Calculated properties

Q: What does r2SCAN give for a (131) slab of CeRhZn2 in Cmcm?
A: The work function is 3.17 eV.

Q: What does PBEsol-1/2 on Ag 4d and Se 4p give for ordered AgGa0.5Al0.5Se2 in I-4 (shells: Ag 4d Se 4p)?
A: The excess of the least direct gap over the band gap in PBEsol-1/2 on Ag 4d and Se 4p is 0.00 eV.

Q: What does r2SCAN+rVV10 give for a (107) slab of SrSc2O2 in I4/mmm?
A: The surface energy is 0.89 J/m2.

Q: What does r2SCAN+rVV10 give for Zr3AuS in Cmcm?
A: The volume is 20.0 Å³/atom.